Simulation summary

Within r2SCAN meta-GGA, La4Sn2O (lanthanum tin oxide) (I4/mmm) is found to have a magnetic moment of 0.22 μB per atom. Within r2SCAN meta-GGA, Al3Ti8O16 (P-4m2) is found to have a magnetic moment of 0.11 μB per atom.